Al₃NiZr₂ [#166] | r2SCAN | mass density 5.37 g/cc | formation energy ΔE_cp relative to the most competing phases 8 meV atom⁻¹ | cohesion energy 5.10 eV atom⁻¹ | DOS at the Fermi level 0.27 per eV per atom